First-principles data

* AsCu₃Se₄ (#121), substitutional beryllium on the copper site (Be(Cu)) (site 1 of 2), 1 in 12: PBEsol density of states within about 0.4 eV of the Fermi level 0.404 states/eV per atom
* GeMn₂ (#194), substitutional nickel on the germanium site (Ni(Ge)), 1 in 12: PET-OMat-S (machine-learned potential) substitution energy 0.6 eV
* CaN₄SrTi₂ (#99), neutral titanium monovacancy (V(Ti)) (site 1 of 2), 32-atom cell: PBEsol (remark: doubtful: the moment doesn't fit the electron count, so bands are partly filled on this k-mesh) net spin moment of the cell 3.111 μB, largest spin moment on one atom 0.686 μB
* As₂Ga₆NP₃ (#6), substitutional silicon on the gallium site (Si(Ga)) (site 5 of 6), 1 in 12: r²SCAN substitution energy 0.6 eV
* Sc6PtSe2 (P-62m), neutral Sc vacancy (11-fold site), 27-atom cell: r2SCAN+SOC density of states within about 0.4 eV of the Fermi level 0.938 states/eV per atom
* Ga₄SSe₃ (#12): MACE-MPA-0+D3(BJ) (machine-learned potential) formation energy -0.6 eV/atom
* MnNi4Ge (C2/m): r²SCAN formation energy -0.2 eV/atom
* BeCu3S4 (P-43m): GAM volume 18 Å³/atom
* RuTlTeO6 (P312), neutral Ru interstitial, 27-atom cell, from the pure elements: r²SCAN (remark: doubtful: it includes the strain energy of another functional's geometry) formation energy 1.5 eV
* C₂Hf₂NZr(112̄0) slab (#156), 9.8 Å film: PBEsol work function 3.4 eV
* CuIr₄P₃Y₂ (#115), neutral yttrium monovacancy (V(Y)), 40-atom cell: vdW-DF-cx density of states within about 0.4 eV of the Fermi level 0.345 states/eV per atom
* Cu₅Ni₂Pt (#55), substitutional silver on the platinum site (Ag(Pt)), 1 in 4: r²SCAN density of states within about 0.4 eV of the Fermi level 0.739 states/eV per atom
* BiIn₅(101̄0) slab (#155), 6.6 Å film: HSE12s (remark: doubtful: the cells may differ in a second way, such as a distortion that only some of them made, so their differences needn't come from the stated change) work function 4.0 eV
* AgInZr₂(110) slab (#123), 6.6 Å film: vdW-DF-C09 work function 3.6 eV
* Al₄AsIn₄P₅Sb₂ (#1): PBEsol formation energy -0.3 eV/atom
* Hg₃S₂Se₂Zn (#5): HSE06 (remark: doubtful: it includes the strain energy of another functional's geometry) energy of mixing from Hg2SSe and Zn2SSe in the I-42d structure 6.293 meV/atom